Formula  Symmetry  System  Theory  Result
Be₂SSe  #115  P = 4.5 GPa  DD-r²SCANH  calculated smallest direct gap 4.069 eV
Pb₂CdS₃ (lead cadmium sulfide)  #71  +1.5% (001) biaxial strain  DD-RSH-CAM  calculated smallest direct gap 1.738 eV
NaBO₂  #36  uniaxial strain ε = -1.5% along [010]  hybrid DFT (HSE06)  calculated smallest direct gap 5.854 eV; energy relative to the unstrained cell 0.555 meV/atom; uniaxial stress, positive in tension -0.865 GPa
CdSnBr₆ (cadmium tin bromide)  #148  -  DFT (PBEsol)  calculated smallest direct gap 0.949 eV